Simulation summary

| Crystal | Symmetry | Case | Theory | Remark | Result |
|---|---|---|---|---|---|
| MoSi2-type Au2Al | - | - | GGA-PBE | - | density of electronic states g(E) within roughly 0.2 eV on either side of the Fermi level 0.230 states/eV per atom; Fermi velocity averaged over the Fermi surface 11.87 10⁵ m/s |
| SrRu2As2 | I4/mmm | (100) facet, 4.2 Å thick layer | GGA-PBE | doubtful | density of electronic states g(E) within roughly 0.2 eV on either side of the Fermi level 0.691 states/eV per atom |
| AuCuSb2 | P-3m1 | - | PBEsol+D3 | - | density of electronic states g(E) within roughly 0.2 eV on either side of the Fermi level 0.419 states/eV per atom; Fermi velocity averaged over the Fermi surface 8.374 10⁵ m/s |
| NbPdSi | Pnma | (001) facet, 11.1 Å thick layer | GGA-PBEsol | - | density of electronic states g(E) within roughly 0.2 eV on either side of the Fermi level 0.673 states/eV per atom |
| MoVS4 | Pmmn | sheet, 1 layer | LDA | - | density of electronic states g(E) within roughly 0.2 eV on either side of the Fermi level 0.547 states/eV per atom |
| InAlSe2Te | Cm | two-dimensional (2D) nanosheet, 2 layers thick | LDA | - | density of electronic states g(E) within roughly 0.2 eV on either side of the Fermi level 0.143 states/eV per atom |
| CoAgAl | I4mm | (100) facet, 4.4 Å thick layer | GGA-PBE | - | density of electronic states g(E) within roughly 0.2 eV on either side of the Fermi level 1.562 states/eV per atom |
| Hf2TaNbC4 | P4/mmm | (110) surface, 11.4 Å film | GGA-PBE | doubtful | density of electronic states g(E) within roughly 0.2 eV on either side of the Fermi level 0.291 states/eV per atom |